First-principles data

One impact of a neutral 50 eV Ar atom on Mo(110) with 0.5 ML O in threefold hollows, (2×1) (incident along the normal, on a line that passes 0.97 Å from Mo 0.1 Å below the top and 1.70 Å from Mo at the top, slab at 0 K) was studied in PBEsol on r2SCAN geometries (remark: not checked against measurements; a longer run might end differently; one trajectory, not a mean), where its ΔE from the pre-impact slab and free projectile to the relaxed slab and everything that left it, at rest equals 0.27 eV.